Calculated properties

r2SCAN+rVV10 predicts that La4RuTe3 [P2/c, monoclinic] has a La 5d projected DOS at the Fermi level (states/eV per La atom) of 0.38, a La 4f projected DOS at the Fermi level (states/eV per La atom) of 0.034, a Ru 4d projected DOS at the Fermi level (states/eV per Ru atom) of 0.085, a Te 5s projected DOS at the Fermi level (states/eV per Te atom) of 0.002 and a Te 5p projected DOS at the Fermi level (states/eV per Te atom) of 0.040.
DFT (r2SCAN) predicts that ordered La2ZnGa0.5Al0.5 [R-3m, rhombohedral] has a La 5d projected DOS at the Fermi level (states/eV per La atom) of 1.23, a La 4f projected DOS at the Fermi level (states/eV per La atom) of 0.12, a Zn 3d projected DOS at the Fermi level (states/eV per Zn atom) of 0.013, a Ga 4s projected DOS at the Fermi level (states/eV per Ga atom) of 0.040, a Ga 4p projected DOS at the Fermi level (states/eV per Ga atom) of 0.49 and an Al 3p projected DOS at the Fermi level (states/eV per Al atom) of 0.44.
DFT (r2SCAN) predicts that Y3Ni6Zn5 [Immm, orthorhombic] has an Y 4d projected DOS at the Fermi level (states/eV per Y atom) of 0.84, a Ni 3d projected DOS at the Fermi level (states/eV per Ni atom) of 0.56 and a Zn 3d projected DOS at the Fermi level (states/eV per Zn atom) of 0.014.
DFT (r2SCAN) gives Y11Ru4In9 [Cmmm, orthorhombic] an Y 4d projected DOS at the Fermi level (states/eV per Y atom) of 0.53, a Ru 4d projected DOS at the Fermi level (states/eV per Ru atom) of 0.54, an In 5s projected DOS at the Fermi level (states/eV per In atom) of 0.031 and an In 5p projected DOS at the Fermi level (states/eV per In atom) of 0.23.
DFT (r2SCAN) gives Sc5Co4Al [P4/mmm, tetragonal] a Sc 3d projected DOS at the Fermi level (states/eV per Sc atom) of 0.37, a Co 3d projected DOS at the Fermi level (states/eV per Co atom) of 0.20 and an Al 3p projected DOS at the Fermi level (states/eV per Al atom) of 0.37.
DFT (r2SCAN) gives NiAuZn [Cm] a Ni 3d projected DOS at the Fermi level (states/eV per Ni atom) of 0.69, an Au 5d projected DOS at the Fermi level (states/eV per Au atom) of 0.065 and a Zn 3d projected DOS at the Fermi level (states/eV per Zn atom) of 0.006.
DFT (r2SCAN) predicts that La2Rh3ZnP4 [P-4m2, tetragonal] has a La 5d projected DOS at the Fermi level (states/eV per La atom) of 0.28, a La 4f projected DOS at the Fermi level (states/eV per La atom) of 0.079, a Rh 4d projected DOS at the Fermi level (states/eV per Rh atom) of 0.38, a Zn 3d projected DOS at the Fermi level (states/eV per Zn atom) of 0.011 and a P 3p projected DOS at the Fermi level (states/eV per P atom) of 0.22.
DFT (r2SCAN) predicts that ordered Sr0.5Ca2.5Zn2 [P4/mmm, tetragonal] has a Sr 4d projected DOS at the Fermi level (states/eV per Sr atom) of 1.25, a Ca 3d projected DOS at the Fermi level (states/eV per Ca atom) of 0.63 and a Zn 3d projected DOS at the Fermi level (states/eV per Zn atom) of 0.005.